compound & symmetry & system & method & remark & calculated E$_{gap}$ [eV] & experimental value \\
\hline
SrCaO2 & I41/amd & - & HSE12 & - & 5.5 & - \\
K2 Pd3 Se4 & Fmmm & - & DFT-PBEsol & - & 0.5 & - \\
chalcopyrite CuInS$_2$ & - & +1.5% biaxial strain in the (001) plane & vdW-DF-cx & doubtful: the gap is so narrow that the bands may be crossed or inverted & 0.1 & unstrained CuInS2 (chalcopyrite, I-42d): band gap = 1.5 eV \\
C1 Ga2 Hf6 & P4/mmm & on the lattice of Ti6Ga2C & HSE12s & - & 0.0 & - \\
Al1 Ga2 In1 P4 & P3m1 & on the lattice of InGa2AlAs4 & GW (G0W0@HSE06) & - & 1.8 & - \\
KNa3Cu2As2 & Pm & - & DFT-HSE06 & - & 1.2 & - \\
Bi2SbAsSe2Te4 & Pm & - & optB86b-vdW & - & 0.2 & - \\
Al1 B1 N2 & Pmc2$_1$ & - & DSH & - & 6.3 & - \\